DFT results

- LiAgB2S4 [I-4], +1.12% shear strain between [110] and [001]: DFT (r2SCAN) total energy per atom referenced to zero strain 0.245 meV per atom, shearing stress 0.501 GPa
- K₂CdSnI₆ [R3]: DFT (PBEsol) (remark: without LO-TO splitting) maximum zone-center phonon frequency (no LO-TO splitting) 117 cm⁻¹